Relaxed structures from a DFT study of interstitial Zn at the Ga core of the Lomer edge dislocation in GaP (F-43m)

They can include metastable forms and reference structures, such as a clean host or a free molecule. Learned potentials proposed many of the starting structures, and made any amorphous part.

The defect in the dipole's cell (Ga280P280Zn, charge +1, net moment 1 μB), relaxed in r2SCAN:
561
Lattice="19.1433 -19.3605 -1.9294 19.1434 19.3605 1.9258 0 0 15.4207" pbc="T T T"
Ga 19.162 -17.301 -0.001
P 17.361 -15.866 -0.002
P 21.177 -15.918 -0.001
Ga 19.653 -11.769 -0.001
Ga 23.49 -11.802 -0.001
Ga 15.906 -11.668 -0.001
Ga 12.145 -11.505 -0.001
P 25.49 -10.457 -0.001
P 21.591 -10.388 -0.002
P 10.207 -10.251 0
P 14.076 -10.258 -0.001
P 17.817 -10.333 -0.001
Ga 8.291 -6.415 0
Ga 12.122 -6.415 -0.001
Ga 15.872 -6.306 -0.003
Ga 19.599 -6.226 -0.001
Ga 23.453 -6.211 -0.002
Ga 27.381 -6.13 -0.002
Ga 31.32 -6.129 -0.002
P 10.207 -5.162 0.006
P 6.462 -5.016 -0.002
P 13.952 -5.016 -0.003
P 17.664 -4.845 0.002
P 21.473 -4.829 -0.002
P 25.358 -4.774 -0.002
P 33.343 -4.774 -0.003
P 29.35 -4.659 -0.002
Ga 8.997 -1.165 0.019
Ga 11.417 -1.166 0.018
Ga 5.296 -0.799 0.01
Ga 15.117 -0.799 0.008
Ga 1.453 -0.717 0.002
Ga 18.96 -0.718 0
Ga 22.839 -0.672 -0.002
Ga 35.862 -0.672 -0.003
Ga 26.785 -0.577 -0.002
Ga 31.915 -0.576 -0.003
P 18.781 -18.647 1.926
Ga 17.58 -14.506 1.926
Ga 21.391 -14.55 1.926
P 23.402 -13.201 1.925
P 19.539 -13.137 1.926
P 15.834 -12.992 1.926
Ga 10.207 -8.961 1.926
Ga 14.068 -8.966 1.926
Ga 17.822 -8.993 1.926
Ga 21.599 -8.999 1.926
Ga 25.483 -9.024 1.925
P 8.272 -7.701 1.928
P 12.141 -7.701 1.927
P 15.944 -7.62 1.925
P 19.691 -7.592 1.927
P 23.53 -7.613 1.925
P 27.418 -7.567 1.925
Ga 10.207 -3.876 1.929
Ga 6.573 -3.711 1.927
Ga 13.841 -3.711 1.927
Ga 17.477 -3.488 1.928
Ga 21.293 -3.455 1.926
Ga 25.228 -3.375 1.925
Ga 33.473 -3.375 1.925
Ga 29.35 -3.226 1.925
P 8.45 -2.424 1.929
P 11.963 -2.424 1.929
P 4.906 -2.133 1.933
P 15.507 -2.133 1.932
P 19.292 -2.067 1.927
P 23.15 -2.034 1.926
P 35.551 -2.034 1.925
P 27.154 -1.929 1.925
P 31.547 -1.929 1.925
Ga 7.851 1.84 1.936
Ga 12.563 1.84 1.935
Ga 3.876 2.015 1.93
Ga 16.538 2.015 1.928
Ga 20.396 2.059 1.926
Ga 24.178 2.119 1.926
Ga 34.523 2.119 1.924
Ga 27.701 2.575 1.925
Ga 31 2.575 1.925
P 10.207 2.972 1.931
P 5.982 3.332 1.929
P 14.431 3.332 1.928
P 18.381 3.442 1.927
P 22.197 3.494 1.926
P 25.759 3.773 1.925
P 32.942 3.773 1.925
P 29.351 4.122 1.925
Ga 8.266 7.416 1.927
Ga 12.148 7.415 1.927
Ga 16.067 7.558 1.928
Ga 19.905 7.591 1.927
Ga 23.651 7.692 1.926
Ga 27.412 7.855 1.925
P 10.207 8.877 1.926
P 14.067 8.903 1.928
P 17.967 8.972 1.927
P 21.74 9.027 1.926
P 25.482 9.102 1.926
Ga 16.104 13.149 1.927
Ga 19.958 13.134 1.927
Ga 23.685 13.054 1.924
P 18.084 14.531 1.927
P 21.893 14.515 1.93
Ga 19.162 -17.301 3.853
P 17.361 -15.866 3.853
P 21.177 -15.918 3.852
Ga 19.652 -11.768 3.853
Ga 23.49 -11.803 3.851
Ga 15.906 -11.668 3.854
Ga 12.145 -11.504 3.854
P 25.49 -10.458 3.851
P 21.591 -10.388 3.852
P 10.207 -10.25 3.854
P 14.076 -10.258 3.854
P 17.816 -10.332 3.853
Ga 8.293 -6.411 3.855
Ga 12.12 -6.411 3.854
Ga 15.872 -6.307 3.854
Ga 19.598 -6.225 3.853
Ga 23.453 -6.21 3.853
Ga 27.381 -6.129 3.852
Ga 31.32 -6.129 3.852
P 10.207 -5.157 3.854
P 6.46 -5.019 3.854
P 13.954 -5.018 3.854
P 17.663 -4.844 3.853
P 21.472 -4.829 3.853
P 25.358 -4.773 3.853
P 33.343 -4.774 3.852
P 29.35 -4.659 3.852
Ga 8.996 -1.179 3.854
Ga 11.417 -1.179 3.854
Ga 5.312 -0.789 3.855
Ga 15.101 -0.789 3.854
Ga 1.458 -0.715 3.855
Ga 18.955 -0.716 3.854
Ga 22.837 -0.672 3.853
Ga 35.864 -0.671 3.852
Ga 26.785 -0.576 3.853
Ga 31.916 -0.576 3.852
P 7.417 0.515 3.854
P 12.997 0.515 3.854
P 3.51 0.667 3.855
P 16.903 0.667 3.853
P 20.776 0.713 3.853
P 24.66 0.786 3.853
P 34.041 0.786 3.852
P 28.23 1.295 3.853
P 30.47 1.295 3.853
Ga 10.207 4.454 3.854
Ga 6.147 4.719 3.854
Ga 14.267 4.719 3.854
Ga 18.166 4.81 3.854
Ga 21.978 4.854 3.853
Ga 25.66 5.094 3.853
Ga 33.041 5.095 3.852
Ga 29.351 5.368 3.853
P 8.246 5.967 3.854
P 12.168 5.967 3.854
P 16.155 6.159 3.854
P 20.019 6.223 3.854
P 23.723 6.368 3.853
P 27.418 6.574 3.853
P 31.283 6.575 3.852
Ga 10.207 10.323 3.854
Ga 14.074 10.336 3.854
Ga 17.959 10.361 3.854
Ga 21.736 10.367 3.853
Ga 25.489 10.394 3.853
P 16.027 11.746 3.854
P 23.613 11.741 3.852
P 12.139 11.793 3.854
P 19.866 11.768 3.854
Ga 18.264 15.905 3.854
Ga 22.08 15.872 3.856
P 20.265 17.294 3.854
P 18.777 -18.647 5.78
Ga 17.578 -14.506 5.78
Ga 21.387 -14.55 5.778
P 23.397 -13.199 5.779
P 19.536 -13.136 5.78
P 15.833 -12.992 5.781
Ga 10.207 -8.961 5.782
Ga 14.068 -8.966 5.781
Ga 17.822 -8.994 5.782
Ga 21.6 -9 5.78
Ga 25.485 -9.026 5.779
P 8.272 -7.701 5.781
P 12.142 -7.701 5.781
P 15.944 -7.62 5.782
P 19.692 -7.593 5.78
P 23.532 -7.615 5.78
P 27.418 -7.567 5.78
Ga 10.207 -3.876 5.779
Ga 6.573 -3.711 5.782
Ga 13.841 -3.71 5.782
Ga 17.477 -3.488 5.779
Ga 21.293 -3.455 5.78
Ga 25.228 -3.375 5.78
Ga 33.473 -3.375 5.78
Ga 29.35 -3.226 5.78
P 8.45 -2.424 5.779
P 11.963 -2.424 5.78
P 4.906 -2.134 5.777
P 15.507 -2.133 5.776
P 19.292 -2.066 5.78
P 23.15 -2.034 5.78
P 35.551 -2.034 5.779
P 27.154 -1.929 5.78
P 31.546 -1.929 5.78
Ga 7.851 1.84 5.773
Ga 12.563 1.84 5.773
Ga 3.876 2.015 5.781
Ga 16.538 2.015 5.779
Ga 20.396 2.059 5.78
Ga 24.178 2.119 5.781
Ga 34.523 2.119 5.779
Ga 27.701 2.576 5.78
Ga 31 2.575 5.78
P 10.207 2.972 5.778
P 5.982 3.332 5.78
P 14.431 3.332 5.78
P 18.381 3.442 5.781
P 22.197 3.494 5.781
P 25.759 3.773 5.78
P 32.942 3.773 5.78
P 29.351 4.122 5.78
Ga 8.266 7.415 5.782
Ga 12.148 7.415 5.781
Ga 16.067 7.558 5.78
Ga 19.906 7.592 5.78
Ga 23.651 7.692 5.78
Ga 27.413 7.856 5.78
P 10.207 8.877 5.783
P 14.067 8.903 5.781
P 17.967 8.972 5.781
P 21.741 9.028 5.78
P 25.482 9.103 5.78
Ga 16.104 13.15 5.782
Ga 19.959 13.136 5.781
Ga 23.685 13.054 5.781
P 18.084 14.531 5.782
P 21.894 14.516 5.781
Ga 19.154 -17.302 7.708
P 17.356 -15.865 7.708
P 21.165 -15.915 7.707
Ga 19.653 -11.769 7.708
Ga 23.49 -11.802 7.706
Ga 15.906 -11.668 7.709
Ga 12.145 -11.505 7.709
P 25.49 -10.459 7.707
P 21.591 -10.388 7.708
P 10.207 -10.251 7.709
P 14.076 -10.258 7.709
P 17.817 -10.333 7.709
Ga 8.291 -6.415 7.709
Ga 12.122 -6.415 7.709
Ga 15.872 -6.306 7.711
Ga 19.6 -6.226 7.707
Ga 23.454 -6.212 7.707
Ga 27.381 -6.129 7.707
Ga 31.32 -6.13 7.707
P 10.207 -5.162 7.703
P 6.461 -5.017 7.711
P 13.952 -5.016 7.711
P 17.664 -4.846 7.705
P 21.473 -4.83 7.707
P 25.358 -4.774 7.707
P 33.343 -4.774 7.707
P 29.35 -4.659 7.707
Ga 8.997 -1.165 7.69
Ga 11.417 -1.165 7.691
Ga 5.296 -0.799 7.7
Ga 15.117 -0.799 7.699
Ga 1.453 -0.718 7.709
Ga 18.96 -0.718 7.707
Ga 22.839 -0.672 7.708
Ga 35.862 -0.672 7.707
Ga 26.785 -0.577 7.708
Ga 31.915 -0.576 7.707
P 7.398 0.507 7.692
P 13.015 0.507 7.692
P 3.504 0.666 7.707
P 16.91 0.666 7.706
P 20.78 0.713 7.708
P 24.662 0.785 7.708
P 34.04 0.786 7.707
P 28.23 1.295 7.708
P 30.47 1.295 7.708
Ga 10.207 4.446 7.7
Ga 6.141 4.725 7.7
Ga 14.273 4.725 7.7
Ga 18.17 4.811 7.706
Ga 21.98 4.854 7.708
Ga 25.661 5.095 7.708
Ga 33.04 5.095 7.707
Ga 29.351 5.368 7.707
P 8.241 5.967 7.711
P 12.173 5.966 7.711
P 16.16 6.162 7.707
P 20.021 6.224 7.708
P 23.724 6.369 7.708
P 27.419 6.575 7.708
P 31.282 6.575 7.707
Ga 10.207 10.325 7.709
Ga 14.072 10.334 7.708
Ga 17.958 10.36 7.708
Ga 21.735 10.367 7.709
Ga 25.489 10.394 7.708
P 16.026 11.745 7.709
P 23.613 11.74 7.709
P 12.139 11.794 7.709
P 19.865 11.768 7.708
Ga 18.264 15.905 7.709
Ga 22.08 15.872 7.706
P 20.265 17.294 7.707
P 18.771 -18.647 9.636
Ga 21.387 -14.55 9.636
Ga 17.578 -14.506 9.636
P 23.398 -13.197 9.636
P 19.537 -13.136 9.636
P 15.833 -12.992 9.637
Ga 10.207 -8.964 9.637
Ga 14.069 -8.967 9.637
Ga 17.823 -8.995 9.637
Ga 21.6 -8.999 9.635
Ga 25.485 -9.027 9.635
P 8.272 -7.703 9.637
P 12.141 -7.702 9.636
P 15.945 -7.622 9.637
P 19.692 -7.592 9.636
P 23.532 -7.615 9.635
P 27.418 -7.567 9.635
Ga 10.207 -3.898 9.633
Ga 6.567 -3.713 9.641
Ga 13.848 -3.712 9.641
Ga 17.485 -3.496 9.632
Ga 21.296 -3.457 9.635
Ga 25.229 -3.376 9.635
Ga 33.472 -3.376 9.635
Ga 29.351 -3.227 9.635
P 8.462 -2.428 9.611
P 11.952 -2.429 9.612
P 4.898 -2.139 9.628
P 15.516 -2.139 9.627
P 19.295 -2.068 9.635
P 23.151 -2.035 9.635
P 35.549 -2.035 9.634
P 27.155 -1.929 9.635
P 31.546 -1.929 9.635
Ga 7.761 1.827 9.609
Ga 12.652 1.827 9.608
Ga 3.853 2.011 9.634
Ga 16.56 2.012 9.633
Ga 20.403 2.058 9.635
Ga 24.181 2.118 9.636
Ga 34.52 2.119 9.634
Ga 27.702 2.576 9.635
Ga 30.999 2.576 9.635
P 5.948 3.348 9.635
P 14.466 3.348 9.635
P 18.392 3.445 9.635
P 22.201 3.495 9.636
P 25.76 3.773 9.635
P 32.941 3.774 9.635
P 29.351 4.122 9.635
Ga 8.266 7.418 9.634
Ga 12.148 7.418 9.634
Ga 16.067 7.558 9.635
Ga 19.905 7.591 9.636
Ga 23.651 7.692 9.635
Ga 27.412 7.855 9.635
P 10.207 8.878 9.637
P 14.067 8.901 9.636
P 17.967 8.972 9.636
P 21.74 9.027 9.636
P 25.481 9.102 9.635
Ga 16.103 13.149 9.636
Ga 19.957 13.134 9.635
Ga 23.685 13.054 9.637
P 18.084 14.53 9.636
P 21.893 14.515 9.632
P 10.207 2.909 9.687
Ga 19.154 -17.302 11.565
P 17.356 -15.865 11.564
P 21.165 -15.915 11.564
Ga 19.653 -11.769 11.564
Ga 23.49 -11.802 11.565
Ga 15.907 -11.669 11.564
Ga 12.145 -11.505 11.564
P 25.49 -10.459 11.564
P 21.591 -10.388 11.564
P 10.207 -10.252 11.565
P 14.076 -10.258 11.564
P 17.817 -10.334 11.564
Ga 8.292 -6.418 11.565
Ga 12.122 -6.418 11.564
Ga 15.875 -6.308 11.564
Ga 19.6 -6.226 11.564
Ga 23.454 -6.212 11.563
Ga 27.381 -6.13 11.563
Ga 31.32 -6.13 11.563
P 10.207 -5.162 11.565
P 6.461 -5.02 11.565
P 13.953 -5.02 11.565
P 17.664 -4.845 11.564
P 21.474 -4.83 11.563
P 25.358 -4.774 11.563
P 33.343 -4.774 11.563
P 29.35 -4.659 11.563
Ga 8.905 -1.244 11.565
Ga 11.508 -1.243 11.565
Ga 5.245 -0.825 11.565
Ga 15.168 -0.825 11.564
Ga 1.442 -0.721 11.566
Ga 18.971 -0.721 11.564
Ga 22.843 -0.673 11.563
Ga 35.858 -0.672 11.562
Ga 26.787 -0.577 11.563
Ga 31.914 -0.577 11.563
P 7.359 0.514 11.565
P 13.055 0.514 11.564
P 3.486 0.671 11.566
P 16.927 0.671 11.564
P 20.786 0.713 11.564
P 24.664 0.786 11.564
P 34.037 0.786 11.562
Zn 10.207 1.079 11.565
P 28.231 1.295 11.563
P 30.47 1.295 11.563
Ga 10.206 4.465 11.565
Ga 6.143 4.727 11.565
Ga 14.271 4.726 11.564
Ga 18.17 4.81 11.564
Ga 21.98 4.854 11.564
Ga 25.661 5.094 11.563
Ga 33.04 5.094 11.563
Ga 29.351 5.368 11.563
P 8.244 5.971 11.565
P 12.169 5.97 11.565
P 16.159 6.163 11.564
P 20.021 6.224 11.564
P 23.724 6.369 11.563
P 27.418 6.574 11.563
P 31.282 6.575 11.562
Ga 10.207 10.325 11.565
Ga 14.072 10.334 11.564
Ga 17.958 10.36 11.564
Ga 21.734 10.366 11.564
Ga 25.488 10.393 11.563
P 16.025 11.745 11.564
P 23.612 11.739 11.563
P 12.139 11.793 11.564
P 19.865 11.768 11.563
Ga 18.262 15.904 11.563
Ga 22.073 15.865 11.56
P 20.262 17.292 11.562
P 10.206 2.908 13.442
P 18.777 -18.647 13.492
Ga 17.578 -14.506 13.492
Ga 21.388 -14.55 13.493
P 23.397 -13.198 13.492
P 19.537 -13.136 13.492
P 15.833 -12.992 13.492
Ga 10.207 -8.964 13.492
Ga 14.069 -8.967 13.492
Ga 17.823 -8.995 13.492
Ga 21.6 -8.999 13.491
Ga 25.485 -9.026 13.492
P 8.272 -7.703 13.493
P 12.141 -7.702 13.493
P 15.945 -7.622 13.492
P 19.692 -7.592 13.492
P 23.532 -7.615 13.491
P 27.418 -7.567 13.491
Ga 10.207 -3.898 13.497
Ga 6.567 -3.713 13.488
Ga 13.847 -3.712 13.488
Ga 17.484 -3.496 13.495
Ga 21.295 -3.456 13.492
Ga 25.229 -3.376 13.491
Ga 33.472 -3.376 13.491
Ga 29.351 -3.227 13.491
P 8.462 -2.429 13.519
P 11.952 -2.428 13.518
P 4.898 -2.139 13.503
P 15.516 -2.139 13.501
P 19.294 -2.068 13.493
P 23.151 -2.035 13.491
P 35.549 -2.035 13.49
P 27.155 -1.929 13.491
P 31.546 -1.929 13.49
Ga 7.762 1.828 13.521
Ga 12.653 1.826 13.521
Ga 3.854 2.012 13.497
Ga 16.561 2.012 13.495
Ga 20.403 2.058 13.492
Ga 24.181 2.118 13.491
Ga 34.52 2.119 13.49
Ga 27.702 2.575 13.49
Ga 30.999 2.575 13.49
P 5.948 3.348 13.495
P 14.466 3.348 13.494
P 18.392 3.445 13.493
P 22.201 3.494 13.492
P 25.76 3.773 13.491
P 32.941 3.774 13.49
P 29.351 4.122 13.49
Ga 8.266 7.418 13.495
Ga 12.148 7.418 13.495
Ga 16.067 7.558 13.493
Ga 19.905 7.591 13.492
Ga 23.651 7.692 13.491
Ga 27.412 7.855 13.491
P 10.207 8.878 13.493
P 14.067 8.901 13.493
P 17.967 8.972 13.492
P 21.74 9.027 13.491
P 25.481 9.102 13.491
Ga 16.103 13.149 13.492
Ga 19.957 13.134 13.492
Ga 23.682 13.052 13.491
P 18.083 14.53 13.492
P 21.893 14.516 13.491
P 7.398 0.507 15.438
P 13.015 0.506 15.437
P 3.504 0.666 15.424
P 16.91 0.666 15.422
P 20.78 0.713 15.42
P 24.662 0.785 15.419
P 34.04 0.786 15.418
P 28.231 1.295 15.418
P 30.47 1.295 15.418
Ga 10.207 4.446 15.429
Ga 6.141 4.725 15.43
Ga 14.272 4.725 15.429
Ga 18.17 4.811 15.421
Ga 21.98 4.854 15.419
Ga 25.661 5.094 15.419
Ga 33.04 5.094 15.418
Ga 29.351 5.368 15.418
P 8.241 5.967 15.419
P 12.173 5.966 15.419
P 16.16 6.162 15.421
P 20.021 6.224 15.42
P 23.724 6.368 15.419
P 27.418 6.574 15.419
P 31.282 6.574 15.418
Ga 10.207 10.325 15.421
Ga 14.072 10.334 15.421
Ga 17.958 10.361 15.42
Ga 21.734 10.366 15.419
Ga 25.488 10.393 15.419
P 16.026 11.745 15.42
P 23.612 11.739 15.418
P 12.139 11.794 15.42
P 19.865 11.768 15.42
Ga 18.262 15.904 15.42
Ga 22.073 15.865 15.422
P 20.262 17.292 15.421
